Calculated properties

CoSi(1 1 0) (P213, cubic), outer planes as cut: CoSi/Co/Co/CoSi at depths of 0.0/0.7/0.9/1.6 Å | optB88-vdW//rev-vdW-DF2 (remark: not checked against measurements) | specific surface energy (at mid-range chemical potentials) 2.58 J m⁻²
wurtzite GaN doped with 16.7% Er on the cation sites, zero pressure, one Ga40Er8N48 SQS | LDA (remark: the same calculation in r2SCAN+rVV10 missed its lab check) | electronic dielectric constant in the basal plane 6.07 | electronic contribution-only relative permittivity ε∞,33, 3 ∥ c 6.20
hexagonal wurtzite AlN containing boron on 8.33% of cation sites, arranged as whole columns along [0001], no external stress, supercell composition Al44B4N48 | HSE06 (remark: not checked against measurements) | a-axis lattice constant 3.062 Å | c lattice parameter 4.892 Å
the reaction MoCl* → Mo* + Cl* on Mo(110) precovered with 14.3 Si per nm², 1.12 nm² cell | rev-vdW-DF2 (remark: this method puts whole depositions too far uphill; the surface itself rearranges) | reaction energy relative to isolated adsorbed species, without coadsorbate interactions 0.16 eV